Simulation summary

Task: estimate the SCAN result for ordered K₀.₅Na₀.₅LaVO₄ (space group P4mm, tetragonal) (remark: the magnetic order is undecided).
Answer: largest atomic magnetic moment 0.67 μ_B and saturation magnetization 0.00 T

Task: estimate the r2SCAN+U result for Ca₂FeScO₅ (space group Pmc2₁, orthorhombic).
Answer: computed lowest direct bandgap 3.17 eV

Task: estimate the DFT (r2SCAN) result for the (011) Sr₂BN₂F surface (space group Pnma, orthorhombic).
Answer: E_surf 0.81 J m-2

Q: What does DFT (r2SCAN) give for Hf₃N (space group R-3m, rhombohedral)?
A: The E_f is -0.97 eV per atom.

Task: estimate the DFT (r2SCAN) result for Pd17Se2 (space group Amm2).
Answer: ρ 10.63 g/cc, energy above the convex hull of competing phases 36 meV/atom, E_coh 3.99 eV per atom and total DOS at the Fermi energy 1.16 per eV per atom

Task: estimate the DFT (r2SCAN) result for Mo₂CS₂ (space group Cmcm, orthorhombic).
Answer: magnetic moment 0.00 μ_B/atom

Task: estimate the DFT (r2SCAN) result for Zn3Ga4Al3Ge3N13 (space group P63).
Answer: computed band gap Eg 2.19 eV

Task: estimate the r2SCAN+rVV10 result for the (102) MgAl₂Te₄ surface (space group I-4, tetragonal) (atoms: as cut).
Answer: semi-local DFT ionization potential (IP) 5.47 eV and electron affinity (semilocal DFT) 2.90 eV

Q: What does DFT (r2SCAN) give for Nb₂S₃ (space group P6₃22, hexagonal)?
A: The E_f is -1.34 eV per atom.

Q: What does GW (G₀W₀@r2SCAN) give for Sn6Ge16IrSbO48 (space group P1) (start: r²SCAN)?
A: The computed band gap Eg is 2.63 eV.

Task: estimate the r2SCAN, with faces that a learned potential relaxed and DFT didn't result for Sc4In2N3 (space group P-3m1).
Answer: nanoparticle formation energy ΔEf at a size of 5 nm, using slab models relaxed only with a machine-learned interatomic potential -1.400 eV per atom

Task: estimate the DFT (r2SCAN) result for the (10-1) surface of Li11CuMo6O24 (space group P1).
Answer: E_surf 0.44 J m-2

Q: What does DFT (r2SCAN) give for CaNd₆N₇ (space group R-3, rhombohedral)?
A: The E_f is -1.45 eV per atom.

Task: estimate the DFT (r2SCAN) result for BaPdO₂ (space group Cmcm, orthorhombic).
Answer: magnetic moment 0.00 μ_B/atom

Task: estimate the DFT (r2SCAN) result for the (0001) CoZr₂N₂Se₂ surface (space group R-3m, rhombohedral).
Answer: ionization energy 4.65 eV

Q: What does DFT (r2SCAN) give for NaNi₃₄Zn₂₃GaGe₅ (space group Amm2, orthorhombic)?
A: The V/N is 11.7 Å³/atom.